{"formula": "the reaction AlH3I* + ScI2* → AlH2I* + ScHI2* on Al/Sc-terminated Al3Sc(111)", "xc": "rev-vdW-DF2", "remark": "this method puts whole depositions too far uphill; a pose with a barely broken bond is lower", "energy of reaction with all species adsorbed separately [eV]": -0.71}
{"formula": "reaction Al(CH3CH(CH2)CH3)3(g) + Co(Me-amd)2(g) → CoAl(s) + CH3CH(CH3)CH3(g) + 2 CH3C(CH2)CH3(g) + 1/4 CH3CCH(g) + 13/4 CH3CN(g) + 3/4 HCN(g) + 15/4 H2(g)", "case": "Me-amd: N,N'-dimethylacetamidinate", "xc": "ωB97M(2) with measured sublimation enthalpies and rev-vdW-DF2's formation energy of the solid", "remark": "the same calculation in ωB97M-V missed its lab check", "reaction enthalpy at 298 K [eV]": 2.28}
{"formula": "aqueous [Ni(N2H4)(H2O)5]²⁺", "case": "octahedral, triplet, ligand bound by 1 amine N; ligand, in any protonation state: hydrazine", "xc": "ωB97M-V/SMD//B3LYP-D4 with 12 explicit outer waters", "summed IAO partial charge of the outer waters [e]": 0.39}
{"formula": "wurtzite BeO", "case": "Cl_{i} defect", "xc": "r2SCAN with HSE06 band edges", "remark": "a lower state may be missing; the guest may have taken a host atom's site; the host's gap may be too narrow; the carriers probably lie mostly on the host's atoms", "charge-state transition level (+/-) referenced to the VBM [eV]": 4.84, "charge-state transition level (+/-) under the CBM [eV]": 4.72}
{"formula": "aqueous-phase ligand exchange [Cu(C6H4O2)(H2O)2] + C6H4O2²⁻ → [Cu(C6H4O2)2]²⁻ + 2 H2O", "case": "ligand, in any protonation state: catecholate", "xc": "LC-ωPBE-D3(BJ)/SMD//B3LYP-D4 with no outer waters", "remark": "the same calculation in ωB97M-V/SMD missed its lab check; the method's mean absolute error on like measurements is 8.8 log units; a ligand is largely a radical, so the oxidation state is only formal", "decadic logarithm of the complexation constant at 25 °C": 27.9}
{"formula": "amorphous In-Ga-Zn oxide (In:Ga:Zn = 1:3:2)", "case": "Zn atom (bonded to 4 O; 2.67 Å from the defect) at interstitial H (charge +1; as a hydroxyl; nearest metals Zn at 2.4 Å, In at 2.4 Å, Zn at 2.5 Å, Zn at 2.7 Å and Zn at 2.7 Å)", "xc": "r2SCAN", "remark": "not checked against measurements; a learned potential made the glass; without the cell's charged background, about 0.2 eV higher per unit of positive charge; with the core hole its sign may differ", "initial-state ΔBE(Zn 1s) vs. the Zn mean in the defect-free film [eV]": 0.03, "Zn 1s binding energy shift in the initial-state approximation, relative to the same atom without the defect [eV]": 0.17}
{"formula": "MoH(CO)* → Mo(CO)* + H* on Mo(110)", "xc": "rev-vdW-DF2", "remark": "this method puts whole depositions too far uphill", "energy of reaction with all species adsorbed separately [eV]": 0.16}
{"formula": "unimolecular gas-phase decomposition of P(NH2) to P + NH2", "xc": "CCSD(T)//ωB97X-D3(BJ)", "remark": "not checked against measurements; a ground state's spin is unsure", "D_0 [eV]": 2.99}
{"formula": "amorphous InGaZnO4 (cooled at 270 K/ps)", "case": "In atom (bonded to 6 O; 3.89 Å from the defect) at an O vacancy (charge 0; the missing O was bonded to 1 In, 1 Ga and 2 Zn; nearest metals Ga at 1.7 Å, In at 1.8 Å, Zn at 2.5 Å, Zn at 2.6 Å and Ga at 3.4 Å)", "xc": "HSE06 on r2SCAN geometries", "remark": "such values missed their lab check, which had only other elements; a learned potential made the glass; the sign means little, as η is near 1", "¹¹⁵In NMR quadrupolar coupling parameter C_Q [MHz]": 190}
{"formula": "bare (0001) face of cobalt", "case": "reaction Ru(EtCp)2 → Ru(EtCp)* + EtCp* (Ru(EtCp)2 = bis(ethylcyclopentadienyl)ruthenium) at a full inhibitor layer of (dimethylamino)trimethylsilane (bound by SiMe3(NMe2) → SiC5H14N* + ½ H2; 2.0 per nm²), less one molecule per cell,, 1.47 nm² cell, gas at 10 Pa", "xc": "transition-state theory on optB88-vdW//r2SCAN+rVV10", "remark": "not checked against measurements; from a constrained structure, not a true saddle; the product can fall back, so it assumes a further step that takes 1 s; with estimated vibrations", "log10(r_net / s⁻¹) per site at 150 °C, competing reactions neglected": -0.1, "log10(r_net / s⁻¹) per site at 250 °C, competing reactions neglected": 1.6, "log10(r_net / s⁻¹) per site at 350 °C, competing reactions neglected": 1.0}
{"formula": "ZrO2", "sg": "P4_2/nmc, #137", "case": "Gd_{Zr} defect, in the growth that favours it most, with chemical potentials relative to the elements of -7.97 eV for Gd and -8.96 eV for Zr", "xc": "r2SCAN with HSE06 band edges", "remark": "the guest's 4f shell is frozen; not checked against measurements", "E_form at the VBM (q = -1) [eV]": 2.85, "defect formation energy at mid-gap [eV]": 0.00}
{"formula": "gas-phase conversion of ScCl3 to ScCl2I via protonolysis by HI with release of HCl", "xc": "r2SCAN-D4//ωB97X-D3(BJ)", "remark": "the same calculation in ωB97M-V missed its lab check on transition metals' reaction enthalpies", "reaction enthalpy ΔH_r (298 K) [kJ mol⁻¹]": 11.3}
{"formula": "Hf(NMe2)4 adsorbed on Ir(111), with a quarter layer of O in fcc hollows (2×2)", "case": "coverage 0.98 per nm², intact", "xc": "rev-vdW-DF2", "remark": "not checked against measurements", "E_ads (negative for stable adsorption) [eV]": -3.12}
{"formula": "O on B's site in free-standing monolayer h-BN", "xc": "rev-vdW-DF2", "q at E_F = E_VBM + E_g/2 [e]": 0.00}
{"formula": "amorphous form of In2O3", "case": "In atom (bonded to 6 O; 3.85 Å from the defect) at an O vacancy holding one H (charge +1; as H on metal; the missing O was bonded to 3 In; nearest metals In at 2.1 Å, In at 2.3 Å, In at 3.1 Å, In at 3.7 Å and In at 3.9 Å)", "xc": "r2SCAN", "remark": "such values missed their lab check, which had only other elements; a learned potential made the glass; includes a lasting rearrangement of the glass", "¹¹⁵In NMR quadrupolar coupling parameter C_Q [MHz]": 74, "quadrupolar asymmetry": 0.42}
{"formula": "near-interface regular Al–O bond, a-Al2O3 on a-InGaZn4O7", "case": "1.3 Å into the amorphous Al2O3 from interface 2, total charge 0, reaction: Al-O + H2 → Al-H + H-O", "xc": "r2SCAN", "remark": "one path at one site in one model; more than one step, with one saddle converged; not checked against measurements", "relative energy of the transition state (zero: separated neutral site and H2 gas molecule) [eV]": 2.98}
{"formula": "He–Bi pair (neutral atoms, isolated)", "case": "lowest electronic state found, head-on collision, by centre-of-mass energy", "xc": "scalar-relativistic CCSD(T)", "remark": "not checked against measurements; lacks spin-orbit coupling, which matters here", "distance of closest approach r_0 at E = 1 eV [Å]": 2.166, "distance of closest approach r_0 at E = 3 eV [Å]": 1.677, "distance of closest approach r_0 at E = 10 eV [Å]": 1.273, "distance of closest approach r_0 at E = 30 eV [Å]": 0.997, "distance of closest approach r_0 at E = 100 eV [Å]": 0.721}
{"formula": "the reaction CHC(O)CCHCHC* → CCHCHCCO* + CH* on Rh(211)", "xc": "harmonic transition-state theory on RPBE//rev-vdW-DF2", "log10 k_fwd (s⁻¹) at 200 °C": 6.5, "log10 k_fwd (s⁻¹) at 300 °C": 7.7, "log10 k_fwd (s⁻¹) at 400 °C": 8.7, "log10 of the backward rate constant in site⁻¹ s⁻¹ at 300 °C and unit coverages": 2.6}
{"formula": "O on Se's site in free-standing monolayer PdSe2 (pentagonal)", "xc": "HSE06", "remark": "a hybrid suits the metal reservoir poorly; a lower bound, as the guest's own compounds aren't counted; not checked against measurements", "E^f(q = 0) at the Se-rich limit, O chemical potential set by gaseous O2 [eV]": 0.43, "E^f(q = 0) at the Pd-rich limit, O chemical potential set by gaseous O2 [eV]": -0.22}
{"formula": "tin-doped P6₃mc ZnO with 1.39% substitution on the zinc sublattice (5.9×10²⁰ dopant atoms/cm³)", "case": "periodic array of neutral dopants, at the undoped r2SCAN lattice, site symmetry 3m", "xc": "r2SCAN", "remark": "not checked against measurements", "mean NN distance d_NN of Sn [Å]": 2.103, "shortest bond length around Sn [Å]": 2.096, "longest bond length around Sn [Å]": 2.123, "displacement of the Sn atom from its ideal lattice site [Å]": 0.03, "average distance from the original host atom to its nearest neighbors before substitution [Å]": 1.973}
{"formula": "β-Si3N4", "sg": "P63/m", "case": "Al on Si's site next to C on Si's site, charge 0, spin 1/2, about C1 symmetry, nucleus: Al with 4 N at 1.81 to 1.93 Å, part of the defect, 3.33 Å from the atom with the most spin", "xc": "HSE06", "remark": "the isotropic part lacks core polarization", "a_iso(²⁷Al) [MHz]": -4.15, "axial hyperfine coupling constant b of ²⁷Al with A∥ = a + 2b [MHz]": 0.47}
{"formula": "hydroxylated monoclinic HfO2(-111) surface (2.3 terminal OH/nm², 2.3 bridging OH/nm²)", "case": "N atom (bonded to 2 H and C, and to Hf of the surface; donating an H bond to O) of intact adsorbed BuNH2, coverage 0.76 per nm²", "xc": "r2SCAN ΔSCF on r2SCAN+rVV10 geometries", "remark": "its lab check passed, but had no case like this", "N 1s core ionization energy (relative to the vacuum level of the surface with no adsorbate, calibrated using one experimental peak) [eV]": 404.56}
{"formula": "the gas-phase dissociative ionization e⁻ + PHEt → PH + C2H5⁺ + 2 e⁻", "xc": "ωB97M-V//ωB97X-D3(BJ)", "remark": "not checked against measurements", "minimum energy thermochemically required for the reaction at 0 K [eV]": 10.79}
{"formula": "3-monolayer-thick MoSe2 film stacked as AbA CaC AbA", "case": "sites lettered from the bottom, anions in capitals", "xc": "optB86b-vdW", "remark": "not checked against measurements", "in-plane lattice constant held at the single-layer value [Å]": 3.291, "layer-layer binding energy per vdW interface [meV/Å^2]": 24.94, "dipole potential step (upper vacuum relative to lower vacuum) [mV]": 0.0, "2D sheet polarization normal to the plane (positive toward the top) [pC/m]": 0.000}